First-principles data

We ran r2SCAN on tetragonal Ni6 Pd1 V1 (space group P4/mmm, No. 123) and found that its V 3d PDOS at E$_{F}$ (states/eV/V atom) is 0.90, its Ni 3d PDOS at E$_{F}$ (states/eV/Ni atom) is 1.18 and its Pd 4d PDOS at E$_{F}$ (states/eV/Pd atom) is 0.72.
When NiRhBi2 (space group P-3m1) is calculated with r2SCAN, the Ni 3d PDOS at E$_{F}$ (states/eV/Ni atom) is 0.64, the Rh 4d PDOS at E$_{F}$ (states/eV/Rh atom) is 0.66, the Bi 6s PDOS at E$_{F}$ (states/eV/Bi atom) is 0.073 and the Bi 6p PDOS at E$_{F}$ (states/eV/Bi atom) is 0.38.
We ran r2SCAN on hexagonal B6 La2 Rh9 (space group P6/mmm, No. 191) and found that its La 5d PDOS at E$_{F}$ (states/eV/La atom) is 0.28, its La 4f PDOS at E$_{F}$ (states/eV/La atom) is 0.035, its Rh 4d PDOS at E$_{F}$ (states/eV/Rh atom) is 0.20 and its B 2p PDOS at E$_{F}$ (states/eV/B atom) is 0.14.
We ran r2SCAN on tetragonal Ag1 In3 La4 (space group P4/mmm, No. 123) and found that its La 5d PDOS at E$_{F}$ (states/eV/La atom) is 0.93, its La 4f PDOS at E$_{F}$ (states/eV/La atom) is 0.095, its Ag 4d PDOS at E$_{F}$ (states/eV/Ag atom) is 0.052, its In 5s PDOS at E$_{F}$ (states/eV/In atom) is 0.040 and its In 5p PDOS at E$_{F}$ (states/eV/In atom) is 0.34.
When tetragonal Al1 Mg3 Sr2 Zn4 (space group P-4m2, No. 115) is calculated with r2SCAN, the Sr 4d PDOS at E$_{F}$ (states/eV/Sr atom) is 1.05, the Zn 3d PDOS at E$_{F}$ (states/eV/Zn atom) is 0.006 and the Al 3p PDOS at E$_{F}$ (states/eV/Al atom) is 0.56.
When tetragonal In2 Ti3 Zn1 (space group P4/mmm, No. 123) is calculated with r2SCAN, the Ti 3d PDOS at E$_{F}$ (states/eV/Ti atom) is 0.76, the Zn 3d PDOS at E$_{F}$ (states/eV/Zn atom) is 0.012, the In 5s PDOS at E$_{F}$ (states/eV/In atom) is 0.009 and the In 5p PDOS at E$_{F}$ (states/eV/In atom) is 0.10.
We ran r2SCAN on ScMg4Pd15 (space group P4/mmm) and found that its Sc 3d PDOS at E$_{F}$ (states/eV/Sc atom) is 0.51 and its Pd 4d PDOS at E$_{F}$ (states/eV/Pd atom) is 0.92.
We ran r2SCAN on trigonal In1 Rh3 Y2 (space group P-3m1, No. 164) and found that its Y 4d PDOS at E$_{F}$ (states/eV/Y atom) is 0.29, its Rh 4d PDOS at E$_{F}$ (states/eV/Rh atom) is 0.27, its In 5s PDOS at E$_{F}$ (states/eV/In atom) is 0.017 and its In 5p PDOS at E$_{F}$ (states/eV/In atom) is 0.30.
We ran r2SCAN on monoclinic CrP$_{4}$ (chromium tetraphosphide) (space group C2/m, No. 12) and found that its Cr 3d PDOS at E$_{F}$ (states/eV/Cr atom) is 0.56 and its P 3p PDOS at E$_{F}$ (states/eV/P atom) is 0.12.
When hexagonal Ga3 Mg1 Sc5 (space group P6$_{3}$/mcm, No. 193) is calculated with r2SCAN, the Sc 3d PDOS at E$_{F}$ (states/eV/Sc atom) is 0.81, the Ga 4s PDOS at E$_{F}$ (states/eV/Ga atom) is 0.004 and the Ga 4p PDOS at E$_{F}$ (states/eV/Ga atom) is 0.13.
When orthorhombic Al4 Pd2 Sc1 Sr1 (space group Amm2, No. 38) is calculated with r2SCAN, the Sr 4d PDOS at E$_{F}$ (states/eV/Sr atom) is 0.53, the Sc 3d PDOS at E$_{F}$ (states/eV/Sc atom) is 1.16, the Pd 4d PDOS at E$_{F}$ (states/eV/Pd atom) is 0.13 and the Al 3p PDOS at E$_{F}$ (states/eV/Al atom) is 0.46.
When tetragonal Dy1 Fe4 Ge2 (space group P4$_{2}$/mnm, No. 136) is calculated with r2SCAN, the Dy 5d PDOS at E$_{F}$ (states/eV/Dy atom) is 0.36, the Fe 3d PDOS at E$_{F}$ (states/eV/Fe atom) is 0.56, the Ge 4s PDOS at E$_{F}$ (states/eV/Ge atom) is 0.021 and the Ge 4p PDOS at E$_{F}$ (states/eV/Ge atom) is 0.32.
We ran r2SCAN+rVV10 on PdNTe (space group P21/c) and found that its Pd 4d PDOS at E$_{F}$ (states/eV/Pd atom) is 0.27, its N 2p PDOS at E$_{F}$ (states/eV/N atom) is 0.005, its Te 5s PDOS at E$_{F}$ (states/eV/Te atom) is 0.020 and its Te 5p PDOS at E$_{F}$ (states/eV/Te atom) is 0.39.
We ran r2SCAN on tetragonal Ni1 Pt3 Zn2 (space group P4/mmm, No. 123) and found that its Ni 3d PDOS at E$_{F}$ (states/eV/Ni atom) is 0.87, its Pt 5d PDOS at E$_{F}$ (states/eV/Pt atom) is 0.33 and its Zn 3d PDOS at E$_{F}$ (states/eV/Zn atom) is 0.007.
We ran r2SCAN on hexagonal Ag1 P2 Pd1 Sr2 (space group P-6m2, No. 187) and found that its Sr 4d PDOS at E$_{F}$ (states/eV/Sr atom) is 0.096, its Pd 4d PDOS at E$_{F}$ (states/eV/Pd atom) is 0.23, its Ag 4d PDOS at E$_{F}$ (states/eV/Ag atom) is 0.079 and its P 3p PDOS at E$_{F}$ (states/eV/P atom) is 0.30.
We ran r2SCAN on triclinic Ga5 In2 Zn4 (space group P-1, No. 2) and found that its Zn 3d PDOS at E$_{F}$ (states/eV/Zn atom) is 0.010, its In 5s PDOS at E$_{F}$ (states/eV/In atom) is 0.13, its In 5p PDOS at E$_{F}$ (states/eV/In atom) is 0.31, its Ga 4s PDOS at E$_{F}$ (states/eV/Ga atom) is 0.076 and its Ga 4p PDOS at E$_{F}$ (states/eV/Ga atom) is 0.31.